Q: What does BEEF-vdW on rev-vdW-DF2 geometries give for an ordered monolayer of the carboxylic acid C19H38O2 (R-COOH → RCOO* + ½ H2, R = octadecyl) on bare Au(111) surface (2-molecule cell, 5.49 molecules/nm²) (remark: this kind of calculation missed its lab check; such changes were mostly too negative; without the herringbone reconstruction)?
A: The work function change upon coating is -0.74 eV.

Task: estimate the rev-vdW-DF2 result for the reaction CH2CCCCH2* → CH2CC* + CH2C* on Sc/Si-terminated ScSi(010) (axes c < a < b) (remark: not checked against measurements).
Answer: reaction energy for separately adsorbed reactants and products 0.34 eV

Q: What does HSE06 give for missing oxygen atom in amorphous In-Ga-Zn oxide with In, Ga and Zn in the atomic ratio 3:1:1 (simulation cell of 168 atoms, sample ID 4, Fermi level at the conduction band bottom, energies vs. ½O₂) (remark: a learned potential made the glass; not checked against measurements)?
A: The min. E_f over sites (charge state +2) is 1.79 eV and the min. E_f over sites (charge state 0) is 2.38 eV.

Q: What does RPBE-D3//r²SCAN+rVV10 give for Hf(MeCp)2Me(OMe) adsorbed on 4H-SiC(0001), with one OH on each top Si atom (not dissociated, surface concentration 0.56E14 cm-2) (remark: not checked against measurements; an idealized termination)?
A: The ΔE_ads (negative means binding) is -0.71 eV.

Q: What does PBEsol ΔSCF on r²SCAN+rVV10 geometries give for a surface Ti atom (bonded to 5 O, and to N of the adsorbate; 1.1 Å below the adsorbate-free surface's top heavy atom) beside the adsorbed product of the step Hf(NMe2)4 → Hf(NMe2)3* + NMe2* on bare r-TiO₂(110) (rutile phase) (adsorbate coverage of 0.87 per nm²) (remark: its lab check passed, but had no case like this; its calibration, in a metal, may not carry over; the product may have lower forms; less sure, as electrons probably drifted into a level that the hole pulls down; less sure for a transition metal in a compound)?
A: The BE(Ti 2p3/2) relative to E_vac of the surface prior to adsorption (single-line experimental calibration) is 463.36 eV.

Q: What does HSE06 give for an H-occupied O vacancy in amorphous Ga-Zn oxide with Ga:Zn = 5:1 (remark: a learned potential made the glass; not checked against measurements; the RPA puts such levels lower in energy)?
A: The standard deviation among sites of the thermodynamic charge transition level (+1/-1) is 0.27 eV and the spread (1σ) of the +1/-1 defect transition level over sites, once any downhill hop has occurred in each charge state is 0.22 eV.

Task: estimate the transition-state theory on ωB97M-V//r²SCAN+rVV10 result for bis(ethylcyclopentadienyl)ruthenium adsorbed on a full inhibitor layer of methanesulfonic acid (bound by MeSO3H + NH2* → CH3SO3* + NH3; 3.4 per nm²) on amorphous Si₃N₄ surface with 4.3 NH₂ nm⁻² and 4.3 NH nm⁻² (10 Pa gas pressure, 1.16 nm² cell) (remark: not checked against measurements; one patch of a glass that a learned potential made; the slab has a lower form; with estimated vibrations).
Answer: lg θ_eq for molecular adsorption at 250 °C, with no reactions considered -6.6

Q: What does detailed balance with unit sticking on optB88-vdW//rev-vdW-DF2 give for Al(CH3)Cl2 adsorbed on W(110) (remark: the same calculation in rev-vdW-DF2 missed its lab check on binding energies; some starts fell apart, so it may be short-lived)?
A: The log10 of the desorption rate constant in s⁻¹ at 200 °C is -7.3, the log10 of the desorption rate constant in s⁻¹ at 300 °C is -3.1 and the log10 of the desorption rate constant in s⁻¹ at 400 °C is -0.2.

Q: What does ωB97M-V//ωB97X-D3(BJ) give for the gas-phase dissociative ionization e⁻ + SiH2(NEt2) → SiH2⁺ + NEt2 + 2 e⁻ (remark: not checked against measurements)?
A: The thermochemical threshold at 0 K is 11.85 eV.

Task: estimate the LDA on r²SCAN+rVV10 geometries result for a vacant O site at the 180° domain wall lying in the (010) plane of the polar o-phase (Pca2₁) of Hf₀.₅Zr₀.₅O₂ (Pbca-like DW, reversed tetragonal mode, in-register polar layers, c-layered cations, q = +1, O site (CN = 3) at nonpolar parent position (0.25, 0.75, 0.25), A_DW = 53 Å² per defect, DW motion via the through-cation-plane O path) (remark: not checked against measurements; uncorrected for its images' field, which can attract the wall).
Answer: energy barrier for the DW to step through the point defect, easy direction of motion 0.755 eV, energy barrier for the domain wall to step through the defect in the harder direction 0.855 eV, E_a for domain-wall motion past the defect (overall, easy direction) 0.888 eV and overall energy barrier for the domain wall to pass the defect, harder direction 0.892 eV

Q: What does HSE06 on r²SCAN+rVV10 geometries give for anatase TiO2 with 1 Zr for Ti in 8 formula units ((001) film at -2% biaxial strain, space group P1) (remark: not checked against measurements)?
A: The calculated band-gap energy is 3.9 eV.

Q: What does ωB97M-V//ωB97X-D3(BJ) give for the gas-phase dissociative ionization e⁻ + Ta(NtBu)H → TaH + NtBu⁺ (rearranged) + 2 e⁻ (remark: not checked against measurements; unsure, as CCSD(T) disagrees; a ground state's spin is unsure; spin-contaminated; lacks the spin-orbit correction)?
A: The thermochemical threshold at 0 K is 11.97 eV.

Task: estimate the r²SCAN result for N_O in a-InGaZnO₄ (fourfold O site in the pristine host, with Ga at 1.89 Å, Zn at 2.07 and 2.15 Å, and In at 2.13 Å) (remark: a learned potential made the glass; not checked against measurements, and a related check on crystals missed; one site in one model).
Answer: reaction energy E_r for occupying the vacant O site from ½N₂ (charge state going from 0 to -1, electron chemical potential at the CBM, negative if downhill) 0.65 eV and reaction energy E_r for occupying the vacant O site from ½N₂ (charge state going from +2 to -1, electron chemical potential at the CBM, negative if downhill) 1.49 eV

Task: estimate the ωB97M(2)//PBE0-D3(BJ) result for the gas-phase reaction Sn(CH2Ph)Cl3 → SnCl3 + CH2Ph.
Answer: bond dissociation enthalpy at 298 K 244.2 kJ/mol

Q: What does r²SCAN+rVV10 give for the reaction O-H* + Si(nPr)Cl3 → O-SiCl3* + C3H8 (first ligand exchange) on OH-covered a-SiO₂ with 4.1 OH nm⁻² (1.45 nm² slab cell) (remark: one patch of a glass that a learned potential made)?
A: The Si-O bond length of the newly formed bond in the product is 1.60 Å.

Q: What does ωB97M-V/C-PCM//B3LYP-D4 give for NH₃ + Ga(OH)₂(OGa(OH)₂(H₂O))(H₂O) → Ga(OH)₂(NH₂)(H₂O) + Ga(OH)₃(H₂O) in aqueous solution (1 mol dm⁻³ in pure water, undissociated forms, no explicit solvent) (remark: checked against only a few measurements)?
A: The Gibbs free energy of reaction at 25 °C is 7.8 kJ/mol.

Q: What does harmonic transition-state theory on optB88-vdW//rev-vdW-DF2 give for the reaction AlH2(hfac)* → AlH2* + hfac* on Al-terminated θ-CuAl2(001) (hfac: hexafluoroacetylacetonate) (remark: the same calculation in rev-vdW-DF2 missed its lab check on barriers; the surface itself rearranges; DFT didn't follow the whole path)?
A: The log10 k_b (s⁻¹ per site, unit coverages) at 300 °C is 3.8.

Task: estimate the rev-vdW-DF2 result for adsorbed NHN on Ru(0001).
Answer: net QTAIM charge on the adsorbate -0.73 e, work function change upon adsorption at one adsorbate per 1.02 nm² -0.15 eV and highest harmonic vibrational frequency of the adsorbate 3217 cm-1

Q: What does B2GP-PLYP-D3(BJ)//ωB97X-D3(BJ) give for the gas-phase dissociative electron attachment e⁻ + Ti(SiMe3)Cl3 → Ti(SiMe3)Cl2⁻ + Cl (remark: not checked against measurements)?
A: The thermochemical threshold at 0 K is 2.80 eV.

Q: What does PBEsol on HSE06 geometries give for a missing oxygen atom in tetragonal GeO₂ (charge +1, spin 1/2, about C2v symmetry, nucleus: Ge with 6 O at 1.87 to 1.91 Å, 3.42 Å from the atom with the most spin, mean of 4 alike) (remark: this charge is never the stable one; the isotropic part lacks core polarization)?
A: The isotropic ⁷³Ge hyperfine constant is -14.8 MHz and the anisotropic ⁷³Ge hyperfine coupling constant b (A∥ = a + 2b) is -0.25 MHz.

Q: What does RPBE//rev-vdW-DF2 give for the elementary step AlH₂Cl* → AlH₂* + Cl* at the Al/Ir-terminated (110) surface of IrAl (remark: a bond is so stretched that an adsorbate may be little more than its pieces)?
A: The transition-state energy relative to the adsorbed reactant is 1.07 eV.

Task: estimate the r²SCAN result for interstitial gold in wurtzite GaN (M_tot = 0 μ_B at q = +1, M_tot = 1 μ_B at q = 0, metastable state at q = +1) (remark: one vibration describes it poorly; from an extrapolated curve; such values missed their lab check).
Answer: Huang–Rhys factor in charge state 0, starting from the geometry of charge state +1 48

Task: estimate the r²SCAN molecular dynamics result for one impact of a neutral 15 eV Ar atom on MoS₂ monolayer (incident along the normal, aimed at a point 0.1 Å from the highest atom, which is S, on a line that passes 0.10 Å from S at the top and 1.73 Å from Mo 1.6 Å below the top, slab at 0 K, depths below the host's highest atom, negative above it) (remark: one trajectory, not a mean).
Answer: change in potential energy ΔU at t = 1.3 fs -0.01 eV, change in potential energy ΔU at t = 8.9 fs 0.09 eV, change in potential energy ΔU at t = 16.7 fs 1.10 eV, change in potential energy ΔU at t = 25.1 fs 5.43 eV, change in potential energy ΔU at t = 29.4 fs 7.57 eV and change in potential energy ΔU at t = 56.8 fs 9.32 eV

Q: What does ωB97M-V//ωB97X-D3(BJ) give for the gas-phase dissociation SiCpF3 → SiF3 + Cp (remark: not checked against measurements)?
A: The bond dissociation energy at 0 K is 3.54 eV.

Task: estimate the r²SCAN+rVV10 result for t-Hf₀.₅Zr₀.₅O₂ (P42/nmc) (epitaxially strained to the (101) plane of the polar phase at -1% biaxial strain, in its own lowest-energy orientation, single Hf₁₆Zr₁₆O₆₄ SQS).
Answer: mean Born effective charge on Hf atoms 5.33 e, mean Born effective charge on Zr atoms 5.41 e and mean Born effective charge on O atoms -2.68 e

Task: estimate the transition-state theory on rev-vdW-DF2//r²SCAN+rVV10 result for the ligand transfer O* + SF4 → O-SF3* + F*, which hands F to a top In atom (originally bonded to 5 O) on bare bixbyite In2O3(111) (1.78 nm² cell) (remark: not checked against measurements; a lower path may exist; the ligand ends on another atom).
Answer: log10 k_ads→TS (s⁻¹) at 150 °C, adsorbed state as reactant 10.5, log10 k_ads→TS (s⁻¹) at 250 °C, adsorbed state as reactant 10.9 and log10 k_ads→TS (s⁻¹) at 350 °C, adsorbed state as reactant 11.1

Q: What does scalar-relativistic r²SCAN give for the aluminum–calcium neutral-atom pair in isolation (lowest of the calculated electronic states)?
A: The excitation energy from the lowest to the next electron configuration found at 0.8 Å is 0.04 eV, the excitation energy from the lowest to the next electron configuration found at 0.9 Å is 0.55 eV, the excitation energy from the lowest to the next electron configuration found at 1 Å is 0.85 eV, the excitation energy from the lowest to the next electron configuration found at 1.1 Å is 0.11 eV, the excitation energy from the lowest to the next electron configuration found at 1.2 Å is 0.36 eV and the excitation energy from the lowest to the next electron configuration found at 1.3 Å is 0.47 eV.

Task: estimate the PBEsol + Kubo-Greenwood result for a random distribution of silicon vacancies in Mo₅Si₃ in I4/mcm, No. 140 (c = 6.2/100 per lattice site, or 17% relative to Si sites only, static ions, directional average) (remark: not checked against measurements; may be somewhat high, as the method gives the perfect crystal a resistivity too).
Answer: ρ_0 91.4 μΩ·cm and concentration-normalised residual resistivity of the defects 15 μΩ cm per % of sites

Q: What does r²SCAN-D4//PBE0-D3(BJ) give for the gas-phase reaction Mo(O)Et4 → Mo(O)Et3 + Et?
A: The bond dissociation enthalpy at 298 K is 130.4 kJ/mol.

Task: estimate the CCSD(T)//ωB97X-D3(BJ) result for the gas-phase dissociative electron attachment e⁻ + Zr(NMe2)(OH) → Zr(OH) + NMe2⁻ (remark: not checked against measurements; a ground state's spin is unsure).
Answer: thermochemical threshold at 0 K 3.22 eV

Task: estimate the rev-vdW-DF2 result for adsorbed SiH₂Cl on Rh(211) (remark: a bond is so stretched that an adsorbate may be little more than its pieces; some starts fell apart, so it may be short-lived).
Answer: shortest interfacial Si–Rh bond, adsorbate Si to surface Rh 2.29 Å, shortest interfacial H–Rh bond, adsorbate H to surface Rh 1.64 Å, shortest interfacial Cl–Rh bond, adsorbate Cl to surface Rh 2.45 Å, internal Si-H bond length of the adsorbate 1.49 Å and internal Si-Cl bond length of the adsorbate 2.23 Å

Task: estimate the r²SCAN+rVV10 with HSE06 band edges result for selenium-site antimony in orthorhombic GeSe (remark: this method missed its lab check).
Answer: lowest stable charge state -1 e